1. TlCdAsBr₆ (P312): r2SCAN + spin-orbit coupling Eg (r2SCAN+SOC) 2.46 eV
2. CsV₃O₈ (cesium trivanadate) (P2₁/m): r2SCAN + spin-orbit coupling Eg (r2SCAN+SOC) 2.30 eV
3. C₁₄H₁₃IN₂O₃ (P1̄): r2SCAN + spin-orbit coupling Eg (r2SCAN+SOC) 2.38 eV
4. PHF₄ (tetrafluorophosphorane) (P2₁/c): r2SCAN + spin-orbit coupling Eg (r2SCAN+SOC) 8.26 eV
5. Hf2ON2 (P21/m): r2SCAN + spin-orbit coupling Eg (r2SCAN+SOC) 1.58 eV
6. BeGeCl4 (Cmcm): r2SCAN + spin-orbit coupling Eg (r2SCAN+SOC) 4.23 eV
7. BaSr₂TeO₆ (R3̄): r2SCAN + spin-orbit coupling Eg (r2SCAN+SOC) 3.96 eV; vs experimental value: BaSr2TeO6 (phase not stated): optical gap 5.17 eV (powder, doped with Dy3+, x = 0.08, diffuse reflectance Tauc plot)
8. C₄H₂₀FO₄P (I4₁/a): r2SCAN + spin-orbit coupling Eg (r2SCAN+SOC) 6.69 eV
9. TlCO3 (R-3): r2SCAN + spin-orbit coupling Eg (r2SCAN+SOC) 2.16 eV
10. Na₃Ag(CO₃)₂ (C2/m): r2SCAN + spin-orbit coupling Eg (r2SCAN+SOC) 2.76 eV
11. sodium silver bromide (Na₅AgBr₆) (C2/m): r2SCAN + spin-orbit coupling Eg (r2SCAN+SOC) 3.53 eV
12. potassium palladium protactinium telluride (KPdPaTe₃) (Cmcm): r2SCAN + spin-orbit coupling Eg (r2SCAN+SOC) 0.29 eV
13. K₂Pt(CN)₄I₂ (P2₁/c): r2SCAN + spin-orbit coupling Eg (r2SCAN+SOC) 1.50 eV
14. CsRb(ClO₃)₂ (C2/c): r2SCAN + spin-orbit coupling Eg (r2SCAN+SOC) 6.08 eV
15. MoTeSe (R3m): r2SCAN + spin-orbit coupling Eg (r2SCAN+SOC) 0.83 eV
16. sodium indium sulfide (Na₂In₂S₃) (C2/m): r2SCAN + spin-orbit coupling Eg (r2SCAN+SOC) 1.92 eV
17. Mg2ScNbN4 (P2/m): r2SCAN + spin-orbit coupling Eg (r2SCAN+SOC) 0.53 eV
18. Cu₂InBSe₄ (I4̄): r2SCAN + spin-orbit coupling Eg (r2SCAN+SOC) 0.91 eV
19. Ga2HfBr4Cl2 (C2/m): r2SCAN + spin-orbit coupling Eg (r2SCAN+SOC) 2.93 eV
20. thallium yttrium chloride (Tl₄YCl₇) (C2/m): r2SCAN + spin-orbit coupling Eg (r2SCAN+SOC) 3.23 eV
21. chalcopyrite lithium gallium telluride: r2SCAN + spin-orbit coupling Eg (r2SCAN+SOC) 1.83 eV; vs experimental value: band gap 2.31 eV (chalcopyrite)
22. Na₈GeSi₆O₁₈ (R3̄m): r2SCAN + spin-orbit coupling Eg (r2SCAN+SOC) 5.05 eV
23. rubidium silver niobium chloride (RbAg₂NbCl₈) (P1̄): r2SCAN + spin-orbit coupling Eg (r2SCAN+SOC) 0.39 eV
24. RbK₂BN₂ (I4/mmm): r2SCAN + spin-orbit coupling Eg (r2SCAN+SOC) 1.92 eV
25. Pb₂O₃ (lead sesquioxide) (R3̄c): r2SCAN + spin-orbit coupling Eg (r2SCAN+SOC) 0.83 eV
26. lithium yttrium indium sulfide (Li₄Y₃InS₈) (R3̄m): r2SCAN + spin-orbit coupling Eg (r2SCAN+SOC) 1.63 eV
27. barium molybdenum oxide (Ba₂MoO₅) (Pna2₁): r2SCAN + spin-orbit coupling Eg (r2SCAN+SOC) 3.14 eV
28. C₈H₅Cl₂NO₂S₄ (P1̄): r2SCAN + spin-orbit coupling Eg (r2SCAN+SOC) 2.24 eV
29. calcium lead molybdenum oxide (CaPbMo₂O₈) (P3̄m1): r2SCAN + spin-orbit coupling Eg (r2SCAN+SOC) 3.48 eV
30. VN3S2Cl2 (P-1): r2SCAN + spin-orbit coupling Eg (r2SCAN+SOC) 0.91 eV
31. C13H11Cl2N (P-1): r2SCAN + spin-orbit coupling Eg (r2SCAN+SOC) 3.14 eV
32. potassium barium vanadium oxide (K₄BaV₆O₁₈) (R3c): r2SCAN + spin-orbit coupling Eg (r2SCAN+SOC) 3.42 eV